NiAlF6 (R-3) by optB88-vdW -> total magnetic moment per atom 0.1 Bohr magnetons per atom
Zr4MoN4 (I4/m) by SOGGA -> reflectivity R(λ = 589 nm) 54.52 %, refractive index at 589 nm 3.064, imaginary part of the refractive index at 589 nm 3.230, refractive index at 193 nm 2.318, imaginary part of the refractive index at 193 nm 1.810
Ga2SiSe (I-42d) by PBEsol -> volume 23 Å^3/atom
ScPt5Sb (P4/mmm), at 4.5 GPa by WC -> mean density of states in a window of roughly ±0.2 eV centred on EF 0.160 states/eV per atom
Ca6AlSnO2 (Fm-3m), -1.5% biaxial strain in the (001) plane by PBEsol -> volume 22 Å^3/atom
AsNb3P3Ta (Cm, no. 8) by r2SCAN -> unit-cell edge length a 11.99 Å, unit-cell parameter b 3.354 Å, lattice parameter c 6.752 Å, theoretical density 7.998 g/cm³, mean NN distance 2.544 Å, ∠(a, c) of the conventional cell 106.3 deg
C10H12N2O8Te2 (P-1, no. 2) by MS2 (remark: doubtful: it includes the strain energy of another functional's geometry) -> formation enthalpy -0.3 eV/atom
As2Hf3Sb2Zr (P3m1, no. 156) by optPBE-vdW -> mean density of states in a window of roughly ±0.4 eV centred on EF 0.294 states/eV per atom